{"compound": "C₁₂H₄Br₄O₂", "space_group": "P2₁/c", "system": "under 4 GPa pressure", "method": "r2SCAN+D3(BJ)", "softest optical mode frequency at q = 0 (negative if unstable) [cm⁻¹]": 47.61}
{"compound": "Mg₃STe₃Zn", "space_group": "R3m", "method": "r2SCAN meta-GGA", "softest optical mode frequency at q = 0 (negative if unstable) [cm⁻¹]": 61.63}
{"compound": "magnesium tin zinc telluride (MgSn₂ZnTe₄)", "space_group": "P2/m", "method": "PET-MAD-S 1.6 (machine-learned potential)", "softest optical mode frequency at q = 0 (negative if unstable) [cm⁻¹]": -47.12}
{"compound": "intermetallic PdCu₆Al₇", "space_group": "P2/m", "method": "GGA-PBEsol", "softest optical mode frequency at q = 0 (negative if unstable) [cm⁻¹]": 55.64}
{"compound": "strontium calcium zirconium oxide (SrCaZr₂O₆)", "space_group": "P4/mmm", "method": "rigid-ion Morse (force field)", "softest optical mode frequency at q = 0 (negative if unstable) [cm⁻¹]": -176.4}
{"compound": "Al₂SeTeZr₂", "space_group": "P4mm", "method": "GGA-PBEsol", "softest optical mode frequency at q = 0 (negative if unstable) [cm⁻¹]": 55.03, "reflectivity at 589 nm [%]": 59.42, "real part of the complex refractive index at 589 nm": 2.762, "extinction coefficient k at 589 nm": 3.616, "real part of the complex refractive index at 193 nm": 1.247, "extinction coefficient k at 193 nm": 2.597}
{"compound": "chromium molybdenum carbide (CrMoC₂)", "space_group": "P6̄m2", "method": "GGA-PBEsol", "softest optical mode frequency at q = 0 (negative if unstable) [cm⁻¹]": 272.3}
{"compound": "intermetallic Hf₃Nb₃Ir₂", "space_group": "Pmm2", "method": "GGA-PBEsol", "softest optical mode frequency at q = 0 (negative if unstable) [cm⁻¹]": 91.78}
{"compound": "orthorhombic AlKO₂", "expt.": "refractive index = 1.603 (at 589 nm)", "method": "GGA-PBEsol", "softest optical mode frequency at q = 0 (negative if unstable) [cm⁻¹]": 10.28, "average electronic part of the relative permittivity": 2.767, "isotropically averaged refractive index n(λ → ∞)": 1.663}
{"compound": "Hf3ZrO8", "space_group": "Amm2", "method": "GGA-PBEsol", "softest optical mode frequency at q = 0 (negative if unstable) [cm⁻¹]": 82.50, "average electronic part of the relative permittivity": 5.282, "isotropically averaged refractive index n(λ → ∞)": 2.298}